## film of Fm-3m Ir(111) on R-3m HgIn(01-12)
r²SCAN+rVV10 results
work of separation: 3.05 J/m²
shortest distance across: 2.71 Å
contact potential: 1.52 eV

## Ca(OH)2 homobilayer
r²SCAN+rVV10 results
work of separation: 0.450 J/m²
shear stiffness: 30.6 GPa/nm
gap between the layers' outermost nuclei: 0.557 Å